Relaxed structures from a DFT study of these cases:
- an O vacancy with added NH near the interface of monoclinic HfO2(001) on amorphous SiO2
- an O vacancy near the interface of monoclinic HfO2(001) on amorphous SiO2

They can include metastable forms and reference structures, such as a clean host or a free molecule. Learned potentials proposed many of the starting structures, and made any amorphous part.

A periodic cell (HHf50NO177Si39, charge +3, net moment 1 μB), relaxed in HSE06:
268
Lattice="11.4649 0 0 0.1224 11.5557 0 0 0 26.6217" pbc="T T T"
O 0.542 4.067 0.042
O 10.499 1.823 0.098
O 2.895 8.63 0.094
O 7.951 8.833 0.101
O 3.453 11.309 0.103
O 1.201 6.727 0.215
O 6.14 4.129 0.303
O 2.796 2.279 0.523
O 9.649 5.279 0.533
O 0.605 9.294 0.512
O 7.461 0.243 0.629
Hf 5.697 11.385 0.629
O 5.478 6.983 0.765
Hf 3.564 6.763 0.908
Hf 10.011 9.002 0.949
Hf 0.792 2.22 1.197
Hf 7.752 4.479 1.216
Hf 9.135 0.777 1.385
Hf 4.714 3.173 1.368
Hf 2.409 10.084 1.543
Hf 0.136 5.574 1.558
Hf 6.831 7.995 1.652
O 1.195 0.298 1.793
O 8.304 2.677 1.812
O 3.603 4.888 1.762
O 5.835 9.717 1.88
O 10.643 7.345 2.013
O 5.472 1.45 2.377
O 10.137 10.684 2.417
O 0.912 3.765 2.536
O 7.756 6.157 2.455
O 3.283 8.343 2.578
O 10.826 1.739 2.735
O 8.622 8.663 2.717
O 6.31 4.021 2.816
O 1.659 6.262 2.838
O 3.844 10.95 2.807
O 3.538 2.835 3.244
O 10.334 5.103 3.234
O 8.153 0.547 3.287
O 1.251 9.721 3.295
O 5.905 7.574 3.494
Hf 7.139 2.272 3.645
Hf 0.335 11.536 3.634
Hf 2.617 4.603 3.662
Hf 9.501 6.951 3.677
Hf 4.834 9.327 3.724
Hf 3.969 1.037 4.016
Hf 10.856 3.335 4.123
Hf 6.328 5.679 4.13
Hf 1.768 7.913 4.115
Hf 8.674 10.29 4.078
O 1.935 0.773 4.43
O 8.852 3.028 4.509
O 4.328 5.385 4.465
O 6.658 10.031 4.453
O 11.225 7.548 4.586
O 5.859 1.293 5.046
O 1.296 3.605 5.107
O 8.215 5.911 5.114
O 10.552 10.52 5.082
O 3.643 8.221 5.17
O 11.141 1.445 5.338
O 6.591 3.756 5.377
O 2.063 6.041 5.411
O 8.944 8.366 5.374
O 4.369 10.682 5.368
O 3.597 2 5.946
O 8.287 11.289 5.933
O 10.493 4.371 5.963
O 1.377 8.921 5.983
O 5.968 6.568 6.052
Hf 1.59 1.712 6.257
Hf 8.477 4.049 6.301
Hf 3.951 6.334 6.308
Hf 10.852 8.614 6.317
Hf 6.288 10.963 6.255
Hf 9.906 0.412 6.695
Hf 5.331 2.729 6.688
Hf 0.76 5.044 6.738
Hf 7.705 7.339 6.749
Hf 3.119 9.634 6.739
O 8.98 2.235 7.145
O 4.341 4.496 7.13
O 6.699 9.11 7.099
O 2.097 11.388 7.055
O 11.319 6.842 7.254
O 6.213 1.036 7.672
O 1.641 3.354 7.724
O 10.895 10.262 7.709
O 8.575 5.668 7.768
O 4.011 7.921 7.776
O 4.778 10.511 7.945
O 0.102 1.28 7.955
O 7.019 3.627 7.974
O 2.45 5.904 8.004
O 9.357 8.201 8.033
O 8.844 0.087 8.524
O 4.331 2.425 8.601
O 11.173 4.725 8.654
O 6.655 7.039 8.701
O 2.078 9.285 8.66
Hf 7.901 1.868 8.871
Hf 3.315 4.146 8.915
Hf 5.698 8.809 8.893
Hf 1.081 11.077 8.859
Hf 10.218 6.514 9.024
Hf 4.707 0.567 9.266
Hf 0.119 2.88 9.336
Hf 2.516 7.415 9.323
Hf 9.406 9.843 9.335
Hf 7.079 5.193 9.385
O 2.684 0.335 9.611
O 7.426 9.587 9.687
O 5.057 4.918 9.836
O 9.614 2.416 9.907
O 0.545 7.254 9.944
O 6.57 0.854 10.271
O 2.012 3.06 10.314
O 8.928 5.377 10.364
O 11.272 10.101 10.352
O 0.413 0.99 10.535
O 7.298 3.303 10.517
O 4.277 7.758 10.464
O 5.196 10.19 10.506
O 2.756 5.525 10.581
O 9.641 7.899 10.739
O 8.982 11.032 11.107
O 4.293 1.447 11.167
O 11.24 3.813 11.264
Hf 2.288 1.229 11.443
O 6.659 6.107 11.544
O 2.169 9.479 11.549
Hf 7.096 10.539 11.536
Hf 9.182 3.686 11.557
Hf 4.672 5.852 11.624
Hf 11.463 8.277 11.685
Hf 10.574 0.153 11.833
Hf 6.116 2.218 11.795
N 2.649 10.674 11.904
Hf 1.557 4.503 11.984
Hf 4.195 9.309 12.011
O 7.352 8.778 12.309
Hf 8.311 7.054 12.376
O 1.573 7.215 12.427
O 4.926 3.851 12.458
O 10.663 9.862 12.785
O 7.206 0.713 12.889
O 9.631 1.69 12.865
O 2.513 2.828 12.861
O 7.604 3.116 13.021
O 9.358 5.042 13.025
O 0.709 0.597 13.147
O 4.121 7.596 13.097
O 5.414 10.618 13.067
O 3.147 5.396 13.194
O 10.467 7.196 13.181
O 0.508 5.026 13.534
O 4.819 1.661 13.636
Si 3.961 3.106 13.571
Si 2.681 6.917 13.564
H 10.172 9.691 13.596
Si 8.216 1.765 13.686
Si 10.569 5.684 13.911
Si 5.055 0.131 14.279
O 8.062 6.987 14.336
O 1.505 9.864 14.273
Si 0.802 11.337 14.548
O 2.237 7.442 15.023
O 3.835 11.185 14.961
O 3.843 3.578 15.054
O 10.751 11.062 15.096
O 8.146 1.733 15.293
O 6.134 0.244 15.437
O 10.411 5.392 15.485
O 9.052 9.12 15.459
Si 1.617 8.846 15.558
O 1.487 0.449 15.777
Si 8.259 7.701 15.762
O 0.106 8.759 16.092
Si 10.345 9.828 16.113
Si 6.856 1.421 16.294
Si 2.927 11.193 16.304
O 5.933 2.752 16.419
O 6.823 7.934 16.414
Si 4.562 3.632 16.506
O 2.554 9.639 16.618
O 4.765 5.203 16.758
O 9.091 6.928 16.93
Si 10.293 5.853 17.047
O 3.487 0.396 17.521
O 3.486 3.022 17.523
O 0.214 6.544 17.488
O 4.624 7.749 17.639
O 10.086 10.376 17.565
O 7.18 0.827 17.746
Si 6.129 8.353 17.805
Si 4.232 6.198 17.934
O 6.368 9.937 17.883
O 2.655 6.064 18.129
O 10.034 4.709 18.191
Si 3.085 1.727 18.391
O 1.514 1.651 18.693
Si 1.217 6.41 18.749
Si 7.01 11.123 18.773
O 5.021 5.687 19.236
O 6.7 7.709 19.184
Si 10.013 10.641 19.159
O 10.725 0.416 19.462
O 8.429 10.773 19.477
O 1.287 7.785 19.566
O 3.982 1.77 19.705
Si 10.732 4.413 19.67
O 0.661 5.234 19.697
Si 0.393 1.488 19.861
O 11.064 2.873 19.948
O 5.879 11.385 19.877
O 10.716 9.425 19.954
Si 6.18 6.448 20.058
O 7.41 5.462 20.323
Si 0.71 8.95 20.498
O 1.793 10.164 20.46
Si 4.796 0.812 20.715
O 9.814 4.871 20.915
O 1.167 1.032 21.224
O 5.846 1.713 21.522
O 5.487 6.832 21.478
O 3.649 0.031 21.577
Si 8.351 5.004 21.553
Si 2.174 11.263 21.605
O 5.257 4.199 21.974
O 0.561 8.476 22.042
O 7.776 3.581 22.137
Si 6.273 3.002 22.37
Si 5.051 5.7 22.55
O 8.318 6.163 22.706
O 1.694 10.615 23.033
O 3.555 5.807 23.084
Si 0.752 9.319 23.406
O 6.074 2.478 23.902
O 6.004 5.831 23.853
Si 7.404 6.581 23.989
O 10.779 9.771 23.971
O 7.147 8.148 24.247
O 10.156 0.674 24.326
O 1.711 4.675 24.349
O 11.25 2.965 24.407
Si 3.227 5.153 24.532
O 8.289 10.41 24.498
O 3.541 1.406 24.586
O 1.353 8.395 24.591
O 10.709 5.476 24.759
Si 9.819 10.748 24.796
Si 4.815 2.415 24.884
O 4.13 3.864 24.936
Si 0.34 4.34 25.048
Si 11.104 1.597 25.197
O 8.14 6.004 25.326
Si 7.292 9.394 25.272
O 1.139 1.079 25.702
O 3.464 6.197 25.69
O 5.955 10.169 25.702
Si 9.685 6.184 25.773
Si 2.78 1.08 25.977
O 10.151 7.687 26.026
Si 1.398 8.204 26.182
O 5.212 1.803 26.363
O 9.978 10.753 26.424

A periodic cell (HHf50NO177Si39, charge +2), relaxed in HSE06:
268
Lattice="11.4649 0 0 0.1224 11.5557 0 0 0 26.6217" pbc="T T T"
O 10.512 1.804 0.118
O 0.547 4.051 0.059
O 2.898 8.611 0.097
O 7.958 8.811 0.111
O 3.464 11.296 0.104
O 1.198 6.71 0.221
O 6.162 4.114 0.319
O 2.806 2.266 0.532
O 9.653 5.268 0.534
O 0.61 9.281 0.513
O 7.47 0.23 0.636
Hf 5.705 11.373 0.655
O 5.475 6.974 0.778
Hf 3.562 6.746 0.937
Hf 10.02 8.986 0.969
Hf 0.803 2.202 1.22
Hf 7.77 4.458 1.24
Hf 9.143 0.758 1.405
Hf 4.732 3.159 1.389
Hf 2.418 10.069 1.546
Hf 0.141 5.555 1.576
Hf 6.839 7.971 1.667
O 1.209 0.286 1.801
O 8.322 2.658 1.829
O 3.619 4.867 1.774
O 5.855 9.701 1.892
O 10.652 7.327 2.024
O 5.481 1.428 2.385
O 10.143 10.665 2.421
O 7.761 6.138 2.467
O 0.92 3.746 2.552
O 3.293 8.329 2.575
O 8.631 8.641 2.73
O 10.839 1.717 2.756
O 6.321 3.997 2.832
O 1.679 6.238 2.832
O 3.856 10.934 2.806
O 10.339 5.081 3.24
O 8.158 0.528 3.296
O 3.547 2.816 3.258
O 1.248 9.699 3.272
O 5.911 7.556 3.501
Hf 7.153 2.255 3.671
Hf 2.623 4.582 3.686
Hf 9.51 6.934 3.7
Hf 4.846 9.314 3.733
Hf 0.346 11.516 3.653
Hf 3.974 1.016 4.036
Hf 1.768 7.898 4.112
Hf 8.682 10.273 4.097
Hf 10.868 3.316 4.151
Hf 6.338 5.663 4.15
O 1.944 0.741 4.45
O 8.863 3.008 4.527
O 4.337 5.366 4.471
O 6.667 10.008 4.467
O 11.231 7.511 4.598
O 5.867 1.281 5.053
O 1.306 3.59 5.121
O 8.225 5.899 5.126
O 10.557 10.512 5.075
O 3.645 8.203 5.157
O 11.158 1.432 5.365
O 6.604 3.742 5.391
O 2.07 6.026 5.418
O 8.96 8.353 5.39
O 4.383 10.67 5.363
O 1.371 8.938 5.915
O 8.294 11.274 5.942
O 3.606 1.976 5.962
O 10.5 4.363 5.977
O 5.975 6.556 6.056
Hf 1.599 1.673 6.303
Hf 8.485 4.032 6.331
Hf 3.958 6.321 6.32
Hf 10.865 8.6 6.341
Hf 6.295 10.947 6.274
Hf 9.921 0.391 6.725
Hf 5.338 2.716 6.704
Hf 3.108 9.609 6.722
Hf 0.766 5.024 6.764
Hf 7.715 7.324 6.775
O 4.344 4.483 7.132
O 6.71 9.101 7.116
O 2.117 11.365 7.082
O 8.991 2.226 7.164
O 11.351 6.838 7.288
O 6.213 1.021 7.676
O 1.648 3.326 7.732
O 10.88 10.25 7.686
O 8.58 5.65 7.784
O 4.016 7.909 7.76
O 4.77 10.497 7.95
O 0.117 1.232 7.993
O 7.022 3.616 7.99
O 2.456 5.879 8.009
O 9.356 8.17 8.046
O 8.818 0.08 8.534
O 1.98 9.176 8.499
O 4.361 2.43 8.614
O 11.194 4.701 8.681
O 6.65 7.026 8.702
Hf 7.901 1.864 8.894
Hf 3.329 4.136 8.93
Hf 5.674 8.795 8.899
Hf 1.13 10.996 8.937
Hf 10.239 6.503 9.072
Hf 4.703 0.56 9.282
Hf 2.465 7.395 9.32
Hf 9.353 9.832 9.336
Hf 0.125 2.832 9.358
Hf 7.096 5.189 9.412
O 2.696 0.4 9.609
O 7.371 9.568 9.724
O 5.058 4.919 9.849
O 9.615 2.425 9.906
O 0.548 7.197 10.014
O 6.563 0.854 10.283
O 2.029 3.057 10.313
O 11.183 10.083 10.253
O 8.955 5.352 10.376
O 4.239 7.731 10.433
O 7.306 3.3 10.537
O 5.143 10.185 10.52
O 0.434 0.951 10.573
O 2.74 5.522 10.593
O 9.612 7.914 10.742
O 2.21 9.776 10.871
O 4.293 1.463 11.187
O 8.951 10.973 11.159
O 11.267 3.744 11.317
Hf 2.282 1.242 11.476
O 6.68 6.116 11.523
Hf 9.203 3.654 11.594
Hf 4.689 5.889 11.629
Hf 7.047 10.512 11.582
Hf 11.433 8.392 11.718
Hf 6.108 2.224 11.801
Hf 10.579 0.071 11.879
Hf 3.994 9.297 11.902
Hf 1.591 4.471 11.964
N 2.435 10.667 11.966
Hf 8.322 7.084 12.386
O 7.37 8.786 12.372
O 4.916 3.883 12.485
O 1.849 7.831 12.478
H 1.852 10.36 12.747
O 11.001 9.96 12.776
O 7.155 0.704 12.899
O 9.597 1.671 12.863
O 2.526 2.861 12.892
O 7.595 3.111 13.04
O 9.416 5.038 13.03
O 5.274 10.609 13.042
O 3.11 5.563 13.133
O 4.303 7.66 13.099
O 0.705 0.761 13.242
O 10.442 7.267 13.176
O 0.586 5.303 13.397
Si 3.981 3.104 13.593
Si 2.799 7.102 13.567
O 4.81 1.667 13.664
Si 8.193 1.74 13.684
Si 10.598 5.766 13.88
Si 4.993 0.105 14.274
O 8.065 6.947 14.348
O 1.528 10.043 14.39
Si 0.729 11.481 14.628
O 2.338 7.571 15.045
O 3.768 11.27 15.015
O 3.842 3.65 15.05
O 10.692 11.138 15.15
O 8.113 1.706 15.292
O 6.102 0.199 15.416
O 10.522 5.411 15.451
O 8.965 9.116 15.526
Si 1.604 8.926 15.581
Si 8.233 7.671 15.771
O 1.422 0.562 15.884
O 11.529 8.742 15.989
Si 10.304 9.824 16.055
Si 6.818 1.381 16.269
O 5.897 2.718 16.403
O 6.794 7.858 16.441
Si 2.855 11.261 16.354
Si 4.559 3.643 16.506
O 2.471 9.715 16.708
O 4.794 5.204 16.793
O 9.073 6.858 16.909
Si 10.316 5.841 17.017
O 3.474 3.049 17.524
O 0.192 6.582 17.516
O 3.471 0.424 17.571
O 10.129 10.31 17.556
O 7.155 0.807 17.727
O 4.596 7.751 17.666
Si 6.112 8.331 17.814
Si 4.213 6.197 17.948
O 6.368 9.912 17.885
O 10.072 4.669 18.144
O 2.634 6.048 18.111
Si 3.089 1.766 18.417
O 1.522 1.71 18.739
Si 1.209 6.403 18.756
Si 7.012 11.108 18.759
Si 10.029 10.618 19.129
O 6.674 7.7 19.206
O 4.967 5.697 19.277
O 10.743 0.398 19.433
O 8.442 10.767 19.448
Si 10.726 4.394 19.645
O 1.298 7.761 19.6
O 4.008 1.812 19.719
O 0.66 5.208 19.687
Si 0.381 1.483 19.871
O 5.886 11.387 19.87
O 11.026 2.856 19.974
O 10.721 9.419 19.968
Si 6.15 6.441 20.076
O 7.372 5.438 20.319
Si 0.713 8.94 20.508
O 1.799 10.15 20.467
Si 4.806 0.817 20.708
O 9.792 4.885 20.869
O 1.147 1.014 21.238
O 5.86 1.697 21.537
Si 8.34 5 21.535
O 5.485 6.824 21.51
O 3.647 0.038 21.559
Si 2.174 11.255 21.605
O 5.259 4.184 21.995
O 7.783 3.575 22.136
O 0.564 8.469 22.054
Si 6.283 2.99 22.382
Si 5.056 5.684 22.575
O 8.312 6.163 22.686
O 1.711 10.604 23.038
O 3.56 5.793 23.11
Si 0.763 9.312 23.416
O 6.091 2.467 23.916
O 6.017 5.815 23.869
Si 7.416 6.575 23.985
O 10.792 9.769 23.981
O 10.158 0.664 24.345
O 7.15 8.139 24.252
O 11.246 2.953 24.426
O 1.727 4.635 24.367
O 8.298 10.392 24.509
O 3.555 1.4 24.596
Si 3.235 5.135 24.558
O 1.361 8.381 24.597
O 10.734 5.47 24.769
Si 9.826 10.735 24.812
Si 4.833 2.403 24.901
O 4.155 3.854 24.952
Si 0.35 4.323 25.066
Si 11.111 1.583 25.215
O 8.165 5.995 25.308
Si 7.299 9.38 25.288
O 1.15 1.065 25.704
O 3.461 6.179 25.713
O 5.965 10.158 25.718
Si 9.701 6.176 25.778
Si 2.79 1.07 25.986
O 10.162 7.679 26.031
Si 1.401 8.186 26.19
O 5.227 1.791 26.377
O 9.984 10.736 26.437

A periodic cell (HHf50NO177Si39, charge +1, net moment 1 μB), relaxed in HSE06:
268
Lattice="11.4649 0 0 0.1224 11.5557 0 0 0 26.6217" pbc="T T T"
O 0.517 4.082 0.047
O 10.486 1.831 0.1
O 2.871 8.646 0.084
O 7.932 8.842 0.1
O 3.441 11.327 0.092
O 1.177 6.738 0.214
O 6.139 4.153 0.308
O 2.773 2.3 0.512
O 9.626 5.297 0.525
O 0.582 9.309 0.506
O 7.445 0.262 0.619
O 5.453 7.018 0.747
Hf 5.679 11.407 0.661
Hf 3.544 6.786 0.927
Hf 9.991 9.018 0.961
Hf 0.774 2.236 1.211
Hf 7.743 4.492 1.239
Hf 9.114 0.794 1.397
Hf 4.709 3.195 1.383
Hf 2.394 10.101 1.542
Hf 0.118 5.589 1.574
Hf 6.813 8 1.665
O 1.184 0.318 1.779
O 8.296 2.69 1.814
O 3.603 4.911 1.76
O 5.837 9.734 1.882
O 10.621 7.358 2.005
O 5.458 1.457 2.367
O 10.116 10.697 2.398
O 0.896 3.78 2.537
O 7.734 6.172 2.459
O 3.271 8.358 2.563
O 10.812 1.75 2.734
O 8.606 8.673 2.715
O 6.292 4.026 2.824
O 1.654 6.271 2.83
O 3.839 10.965 2.785
O 3.524 2.854 3.223
O 10.314 5.119 3.226
O 8.133 0.562 3.281
O 1.233 9.738 3.266
O 5.876 7.584 3.484
Hf 0.202 0.001 3.642
Hf 7.131 2.292 3.674
Hf 2.608 4.622 3.683
Hf 9.484 6.97 3.696
Hf 4.823 9.35 3.733
Hf 3.958 1.056 4.02
Hf 10.846 3.356 4.143
Hf 1.756 7.935 4.118
Hf 8.655 10.305 4.086
Hf 6.304 5.694 4.16
O 1.924 0.787 4.416
O 8.842 3.042 4.506
O 4.309 5.392 4.48
O 6.643 10.036 4.453
O 11.215 7.559 4.569
O 5.848 1.316 5.038
O 10.531 10.555 5.046
O 1.291 3.64 5.098
O 8.203 5.932 5.113
O 3.63 8.25 5.156
O 11.14 1.469 5.334
O 4.364 10.719 5.347
O 6.588 3.778 5.384
O 2.056 6.079 5.418
O 8.942 8.385 5.369
O 3.583 2.054 5.899
O 1.353 8.982 5.917
O 8.269 11.304 5.922
O 10.486 4.388 5.955
O 5.947 6.597 6.045
Hf 1.583 1.745 6.27
Hf 8.47 4.059 6.329
Hf 10.844 8.626 6.328
Hf 6.271 10.97 6.276
Hf 3.922 6.363 6.359
Hf 9.891 0.424 6.698
Hf 5.305 2.752 6.706
Hf 3.096 9.658 6.733
Hf 0.757 5.073 6.769
Hf 7.694 7.346 6.771
O 8.957 2.239 7.132
O 4.353 4.535 7.144
O 6.705 9.125 7.092
O 2.137 11.455 7.058
O 11.309 6.866 7.242
O 10.869 10.285 7.646
O 6.194 1.054 7.663
O 1.633 3.367 7.711
O 8.563 5.66 7.765
O 3.989 7.964 7.763
O 0.093 1.295 7.943
O 4.775 10.525 7.928
O 7.009 3.627 7.987
O 2.439 5.926 8.042
O 9.344 8.197 8.033
O 8.819 0.087 8.521
O 4.254 2.42 8.543
O 1.997 9.3 8.516
O 11.142 4.721 8.617
O 6.655 7.032 8.673
Hf 7.892 1.873 8.887
Hf 5.675 8.807 8.904
Hf 1.071 11.111 8.86
Hf 3.311 4.21 8.951
Hf 10.219 6.52 9.059
Hf 4.689 0.589 9.277
Hf 0.12 2.905 9.346
Hf 9.374 9.835 9.343
Hf 7.094 5.203 9.416
Hf 2.474 7.547 9.43
O 2.689 0.236 9.708
O 7.39 9.546 9.714
O 9.615 2.451 9.86
O 5.086 4.877 9.854
O 0.522 7.115 9.934
O 11.252 10.13 10.207
O 6.562 0.838 10.261
O 2.001 3.164 10.3
O 8.949 5.373 10.385
O 4.419 7.724 10.381
O 0.431 1.005 10.534
O 7.316 3.288 10.527
O 5.14 10.209 10.498
O 2.824 5.585 10.639
O 9.68 7.914 10.744
O 4.289 1.599 11.084
O 2.137 8.842 11.14
O 8.96 10.942 11.139
O 11.24 3.862 11.251
Hf 2.272 1.316 11.447
O 6.704 6.105 11.516
Hf 9.198 3.634 11.574
Hf 4.712 5.858 11.627
Hf 7.053 10.462 11.581
Hf 0.097 8.241 11.722
Hf 6.12 2.193 11.797
Hf 3.932 9.293 11.844
Hf 10.74 11.519 11.826
Hf 1.523 4.608 12.037
Hf 8.385 7.036 12.387
O 7.435 8.747 12.359
N 3.043 11.116 12.436
O 5 3.86 12.489
O 1.47 6.865 12.577
O 11.007 9.832 12.717
O 9.633 1.621 12.808
O 2.531 2.897 12.842
O 7.184 0.655 12.897
O 7.615 3.052 13.026
O 4.041 7.623 13.006
O 0.722 0.616 13.135
O 9.321 4.956 13.073
O 5.378 10.547 13.069
O 10.475 7.072 13.177
O 3.255 5.344 13.297
H 3.003 11.096 13.452
O 4.806 1.636 13.608
Si 3.979 3.132 13.557
Si 2.713 6.846 13.607
Si 8.244 1.691 13.651
O 0.441 4.783 13.65
Si 10.553 5.582 13.942
Si 5.073 0.099 14.25
O 1.581 9.859 14.286
O 8.067 6.941 14.361
Si 0.768 11.301 14.498
O 3.865 3.496 15.078
O 2.31 7.437 15.057
O 10.734 11.036 15.064
O 3.896 11.177 15.062
O 8.188 1.69 15.271
O 6.158 0.234 15.41
O 10.374 5.364 15.535
Si 1.621 8.824 15.552
O 8.967 9.097 15.561
O 1.466 0.422 15.739
Si 8.221 7.656 15.782
O 11.547 8.687 15.986
Si 10.334 9.781 16.035
Si 6.894 1.396 16.256
Si 2.884 11.177 16.32
O 5.985 2.738 16.432
O 6.765 7.863 16.42
Si 4.597 3.593 16.505
O 2.494 9.63 16.662
O 4.767 5.174 16.761
O 9.025 6.881 16.982
Si 10.245 5.831 17.078
O 3.534 3 17.549
O 0.155 6.543 17.545
O 10.207 10.342 17.52
O 3.402 0.365 17.576
O 7.204 0.79 17.714
O 4.574 7.72 17.655
Si 6.085 8.323 17.796
Si 4.2 6.16 17.925
O 6.331 9.908 17.879
O 2.621 6.009 18.113
O 10.011 4.673 18.224
Si 3.072 1.725 18.408
O 1.498 1.733 18.718
Si 7.028 11.092 18.733
Si 1.197 6.37 18.762
Si 10.055 10.604 19.095
O 4.98 5.662 19.243
O 6.654 7.695 19.188
O 8.461 10.711 19.398
O 10.74 0.391 19.451
O 1.311 7.73 19.604
O 3.973 1.744 19.724
Si 10.709 4.386 19.696
O 0.652 5.187 19.714
Si 0.382 1.48 19.871
O 10.743 9.399 19.928
O 5.932 11.393 19.872
O 11.016 2.844 20.015
Si 6.14 6.431 20.054
O 7.377 5.45 20.322
Si 0.724 8.922 20.495
O 1.817 10.127 20.457
Si 4.816 0.789 20.708
O 9.792 4.879 20.933
O 1.182 1 21.214
O 5.842 1.708 21.532
O 5.453 6.821 21.476
Si 8.323 5.016 21.556
Si 2.193 11.234 21.594
O 3.797 11.544 21.567
O 5.228 4.193 21.984
O 0.55 8.471 22.044
O 7.752 3.594 22.149
Si 6.253 3.002 22.38
Si 5.026 5.697 22.558
O 8.283 6.192 22.692
O 1.708 10.599 23.024
O 3.531 5.814 23.092
Si 0.741 9.321 23.404
O 6.059 2.485 23.911
O 5.986 5.84 23.851
O 10.77 9.799 23.948
Si 7.38 6.606 23.986
O 7.107 8.169 24.248
O 10.134 0.689 24.325
O 11.226 2.978 24.412
O 1.693 4.675 24.356
Si 3.204 5.168 24.547
O 8.276 10.41 24.488
O 3.526 1.428 24.586
O 1.327 8.396 24.591
O 10.694 5.492 24.756
Si 9.803 10.758 24.792
Si 4.8 2.432 24.897
O 4.124 3.885 24.932
Si 0.318 4.352 25.057
Si 11.086 1.607 25.202
O 8.131 6.028 25.307
Si 7.269 9.414 25.283
O 1.123 1.081 25.68
O 3.437 6.215 25.696
O 5.94 10.199 25.708
Si 9.671 6.207 25.772
Si 2.76 1.097 25.976
O 10.135 7.71 26.013
Si 1.374 8.214 26.187
O 5.197 1.827 26.37
O 9.964 10.759 26.412
